Computed values

At the r2SCAN level, the (100) facet of tetragonal ordered InP$_{0.4}$As$_{0.6}$ (I-4m2) (4.2 Å slab) shows a surface formation energy of 0.51 J/m2.